Simulation summary

one-shot HSE06 on r2SCAN+rVV10 orbitals and geometries predicts that a free-standing (010) film of 6 cation layers cut from polar orthorhombic (Pca21) Hf0.5Zr0.5O2 (polar axis c, Hf and Zr in alternate planes, 2×1 cell, bare, doped with 1 Sr for Hf and 1 O vacancy per 53 Å² cell, dopants in the second cation layer) (remark: not checked against measurements) has a dissolution energy of rocksalt SrO with displaced host cations forming monoclinic HfO2 of 0.013 eV per Sr.